## amorphous phase of In-Ga-Zn-O with 1:3:6 cation stoichiometry, O atom (neighbours Zn at 1.86 Å (which has 4 O), Zn at 1.89 Å (4 O), Zn at 1.89 Å (4 O)), quenched, defect-free, sample ID 7, 1 eV broadening applied, energy calibrant: measured ZnO peak
r2SCAN with half a core hole results
remark: such values missed their lab check; a learned potential made the glass
E$_{peak}$ (O K-edge XAS, peak 5 of 5): 545.2 eV